Computed values

| crystal | symmetry | functional | remark | result |
|---|---|---|---|---|
| Zr-Ta-Pd compound ZrTaPd$_{4}$ | Cmmm | r²SCAN | - | absolute value of eQV_zz/h at the tantalum nucleus 159 MHz; highest NQR transition frequency for Ta 31.7 MHz |
| NdAgAs2 | P4/nmm | r²SCAN | - | reflectivity at 450 nm 39 %; reflectivity at 550 nm 44 %; reflectivity at 633 nm 45 %; reflectivity at 650 nm 46 % |
| Y2Ni4AlGe3 | P-4m2 | r²SCAN | - | principal component of the electric field gradient at the yttrium site 3.16 ×10²¹ V/m²; Y quadrupolar asymmetry parameter η$_{Q}$ 0.92; principal component of the electric field gradient at the aluminum site -1.95 ×10²¹ V/m²; Al quadrupolar asymmetry parameter η$_{Q}$ 0.00; absolute value of eQV_zz/h at the aluminum nucleus 6.91 MHz; highest NQR transition frequency for Al 2.07 MHz |
| TaBS | P-3m1 | r2SCAN+rVV10 | - | wavelength at the reflectance minimum 500 nm; reflectance at the dip 35 % |
| Ta$_{3}$AlB$_{8}$ (tantalum aluminum boride) | P6/mmm | r²SCAN | - | DOS at the Fermi level 0.23 per eV per atom |
| Zr3TaNi2 | Fmm2 | r²SCAN | - | hyperbolic spectral bandwidth Δ(ħω) 0.00 eV; ⟨ε$_{2}$^inter⟩ (800–2500 nm) 65 |
| Ca-Y-Zn compound CaYZn | I4mm | r²SCAN | - | ε″ (interband, 0.5 eV) 42; ε″ (interband, 0.75 eV) 45; ε″ (interband, 1 eV) 44; ε″ (interband, 1.25 eV) 24; ε″ (interband, 1.5 eV) 25; ε″ (interband, 2 eV) 12 |
| CaSnS$_{2}$F | P4/nmm | r2SCAN+rVV10 | - | principal component of the electric field gradient at the calcium site 1.11 ×10²¹ V/m²; Ca quadrupolar asymmetry parameter η$_{Q}$ 0.00; absolute value of eQV_zz/h at the calcium nucleus 1.10 MHz; highest NQR transition frequency for Ca 0.235 MHz; principal component of the electric field gradient at the tin site -16.7 ×10²¹ V/m²; Sn quadrupolar asymmetry parameter η$_{Q}$ 0.00 |
| BaAu2Si | Pm | r²SCAN | - | CIELAB lightness L* 73; redness (a*) 2; CIELAB b* (+ yellow, − blue) 3; CIELAB chroma C* 3 |
| La-Ir-Pt compound La$_{4}$IrPt$_{2}$ | C2/m | r²SCAN | - | wavelength at the reflectance minimum 520 nm; reflectance at the dip 40 % |
| Pd-Pt-Ga compound Pd$_{2}$Pt$_{6}$Ga | P4$_{2}$/mnm | r²SCAN | - | ε″ (interband, 0.5 eV) 158; ε″ (interband, 0.75 eV) 76; ε″ (interband, 1 eV) 48; ε″ (interband, 1.25 eV) 36; ε″ (interband, 1.5 eV) 29; ε″ (interband, 2 eV) 20 |
| Sr12As5N2 | C2/m | r2SCAN+rVV10 | metallic, and in good metals electrons carry most of the heat | Pugh ratio (K/G) 2.19; speed of sound (longitudinal) 3.90 km/s; transverse sound velocity 2.08 km/s; Debye sound velocity v$_{D}$ 2.32 km/s; Debye temp. 216 K; minimum lattice thermal conductivity κ$_{min}$ 0.44 W/mK |
| AgInHfS3 | Cmcm | r²SCAN | - | principal component of the electric field gradient at the silver site -8.56 ×10²¹ V/m²; Ag quadrupolar asymmetry parameter η$_{Q}$ 0.63; principal component of the electric field gradient at the indium site -14.1 ×10²¹ V/m²; In quadrupolar asymmetry parameter η$_{Q}$ 0.72; absolute value of eQV_zz/h at the indium nucleus 263 MHz; highest NQR transition frequency for In 41.9 MHz |
| Fe-Pd-Cu compound Fe$_{3}$Pd$_{6}$Cu$_{2}$ | C2/m | r²SCAN | - | DOS at the Fermi level 0.53 per eV per atom |
| CaTiSb$_{3}$ (calcium titanium antimonide) | Pbcm | r2SCAN+rVV10 | - | DOS(E$_{F}$) (with SOC) 0.62 per eV per atom |
| Sr-Pt-Al compound SrPt$_{2}$Al$_{5}$ | Immm | r²SCAN | - | wavelength at the reflectance minimum 550 nm; reflectance at the dip 50 % |